nitrogen-on-oxygen substitutional defect in Ga₂O₃ (amorphous), mean over sites
functional: DD-PBE0
remark: a learned potential made the glass; not checked against measurements, and a related check on crystals missed
(−/+) charge transition level below the CBM: 2.12 eV
(−/+) charge transition level above the VBM: 2.73 eV

bare W(110) vs. amorphous Si₃N₄, NH₂ and NH densities 4.3 and 4.3 nm⁻², initial uptake of (cyclopentadienyl)trimethoxohafnium with no inhibitor, precursor at 10 Pa
functional: transition-state theory on r2SCAN+rVV10 (no better than guessing on published processes)
remark: this method missed its lab check on sticking probabilities; first steps on ideal surfaces, not a film's selectivity; one patch of a glass that a learned potential made; the slab has a lower form; this approach missed its lab check on selectivity; uptake on W(110) may be too high
log10 uptake rate on W(110) minus log10 uptake rate on Si₃N₄ at 150 °C: 3.4
log10 uptake rate on W(110) minus log10 uptake rate on Si₃N₄ at 250 °C: 3.9
log10 uptake rate on W(110) minus log10 uptake rate on Si₃N₄ at 350 °C: 4.6

amorphous In-Ga-Zn oxide (In:Ga:Zn = 1:4:1), Zn atom (bonded to 4 O at 1.99 to 2.03 Å), defect-free, quenched sample 2
functional: r2SCAN with semicore states
remark: such values missed their lab check; a learned potential made the glass
⁶⁷Zn quadrupolar coupling constant C_Q: 18.7 MHz

bare β-Si3N4(0001), N atom (bonded to 2 C and Si, and to Si of the surface) of intact adsorbed SiMe3(NMe2), coverage 0.67 per nm²
functional: HSE06 ΔSCF on r2SCAN+rVV10 geometries
remark: not checked against measurements; the surface is metastable, as it has a lower form; at best metastable, as a reacted form is lower
EB(N 1s) − EB(N 1s of N bonded to 2 C and one Si in SiMe3(NMe2) gas): 2.06 eV

shorted metal-ferroelectric-metal structure of Pca2_1 Hf₀.₅Zr₀.₅O₂(001) with W(110) as top and bottom electrodes, 8 cation planes thick, ordered alloy, bcc W strained to fit the film, single domain, polarization counted from cubic fluorite, with Si in place of all the outermost cations at its top interface
functional: LDA on r2SCAN+rVV10 geometries
remark: not checked against measurements; an interface reacted; such voltages were far off in lab checks, mostly with the wrong sign
top-minus-bottom electron barrier asymmetry at D = 0, expressed as a voltage: -0.27 V

atomic S adsorbed on bare Co(0001), coverage 1.19 per nm²
functional: r2SCAN+rVV10
sum of the net atomic Bader charges over the adsorbate: -0.66 e
Δφ upon adsorption: 0.11 eV
absolute Hirshfeld spin moment of the adsorbate: 0.16 μB

the gas-phase dissociative electron attachment e⁻ + ZrCl3(NH2) → ZrCl2(NH2)⁻ + Cl
functional: CCSD(T)//ωB97X-D3(BJ)
remark: not checked against measurements
thermochemical threshold Eth(0 K): 3.93 eV

hydroxylated monoclinic ZrO2(-111), with 4.5 bridging OH per nm², reaction EtOH → OEt* + H* (by O-H scission; EtOH = ethanol), 1.33 nm² cell
functional: ωB97M-V//r2SCAN+rVV10
remark: r2SCAN+rVV10 missed its lab check on barriers; a lower path may exist; includes a rearrangement of the surface
Ea from the adsorbed state: 0.58 eV

the reactant complex of the gas-phase ligand exchange Pt(MeCp)(CH3)3 + AlH3 → PtH(CH3)3 + AlH2(MeCp), singlet
functional: ωB97X-D3(BJ)
relative entropy at 298 K and 1 bar (vs. separated reactants): -183.5 J/(mol K)
length of the additional Pt-Al bond between the two reactants: 2.85 angstrom
Mayer bond index of the additional Pt–Al bond joining the two reactants: 0.22
sum of Hirshfeld atomic charges Σq over the fragment from reactant 1: 0.32 e

Ru (0001), bare, MoCl5 adsorbed on a full inhibitor layer of ethanol (bound by EtOH → C2H5O* + ½ H2; 5.7 per nm²), 1.57 nm² cell
functional: rev-vdW-DF2//r2SCAN+rVV10
remark: not checked against measurements; it binds more strongly between the inhibitors; the adsorbed precursor is ionized, so this holds only at about one per cell
molecular adsorption energy (negative if bound): -1.43 eV

NbO(OH)₂(H₂O)₃⁺ (aq), octahedral, singlet
functional: B3LYP-D4/C-PCM with 12 explicit outer waters
Nb–oxo bond length (avg.): 1.757 angstrom
Nb–O(H) bond length (avg.): 1.910 angstrom
average niobium–water bond length: 2.241 angstrom
mean H-bond count with outer waters (solute as donor): 7
average number of hydrogen bonds accepted from outer-sphere water molecules: 2.3

wurtzite GaN (space group P63mc), N on Ga's site, in its lowest form at each charge
functional: DFT-HSE06
remark: not checked against measurements
CTL (+1/0) referenced to the valence band edge, cell volume changed hydrostatically by -1.5%: 1.867 eV
CTL (+1/0) referenced to the valence band edge, cell volume changed hydrostatically by +1.5%: 1.827 eV
(+1/0) charge transition level above the VBM at -2% biaxial strain in the (001) plane: 1.715 eV
(+1/0) charge transition level above the VBM at -1% strain under uniaxial stress along [100], most favorable defect orientation: 1.787 eV
(+1/0) charge transition level above the VBM at +1% strain under uniaxial stress along [100], most favorable defect orientation: 1.820 eV